Simulation summary

compound, case, method, remark, result
"[RhCl(CO)₂]2/SiH₂Cl₂ thermal ALD process for RhSi on Si-terminated RhSi(011) (MnP type, b < a < c setting)", "doses: 10 Pa for 2 s then 100 Pa for 10 s, with 5 s purges", a mean-field microkinetic model on rev-vdW-DF2 (worse than guessing on published processes), "this model missed its lab check; growth from the precursor alone may be false; the model has no sink for the precursor's carbon, so any that stays limits growth; some by-products' volatility is assumed; saturation is unsure, as dense layers rebuild the surface; unlimited, CVD-like growth from an endless supply of gas; the amount may depend on the film's assumed reach; the deposit may be partly another silicide or the metal", net Rh loading per cycle at T = 400 °C 38 atoms/nm²; net Si loading per cycle at T = 400 °C 50 atoms/nm²
Rh(CH₂CHCH₂)₃/H₂ thermal ALD process for Rh on Rh(100), "doses: 10 Pa for 2 s then 100 Pa for 10 s, with 5 s purges", a mean-field microkinetic model on optB88-vdW//rev-vdW-DF2 (worse than guessing on published processes), "this model missed its lab check; the precursor already loosens a ligand as it lands; the model has no sink for the precursor's carbon, so any that stays limits growth; saturation is unsure, as dense layers rebuild the surface; no growth of Rh; that may be false, as this functional puts deposition too far uphill; not yet steady; a gap in growth may be false, as a full layer can jam in the model", net Rh loading per cycle at T = 100 °C 0.017 atoms/nm²